Simulation summary

compound, symmetry, case, theory, vibrational energy ħω of C in the fixed host (lowest of three modes) [meV], vibrational energy ħω of C in the fixed host (middle of three modes) [meV], vibrational energy ħω of C in the fixed host (highest of three modes) [meV]
hexagonal HfB2, "P6/mmm, hexagonal", "one C atom captured by the Hf monovacancy, C next to 3 B, host B displaced off the lattice sites", DFT-r2SCAN, 58, 72, 79